PW91 predicts that WGeSi (Fdd2) (lattice parameters set to TiGeSi values) has a density of states within about 0.2 eV of the Fermi energy of 0.308 states/eV per atom.
PBEsol gives ZnIn2 (Fm-3m) a crystallographic density Dx of 7.122 g/cm3, a mean NN distance of 2.816 angstrom, an a-axis length of 6.504 angstrom and an average Zn-site bond length (8 nearest neighbors) of 2.816 angstrom.
r2SCAN+rVV10 predicts that PdRh3 (Pm-3m) has a computed bandgap of 0.00 eV.
PET-OMAD-S (machine-learned potential) gives La3ZnAg2 (P-3m1) a formation energy of -0.34 eV atom⁻¹.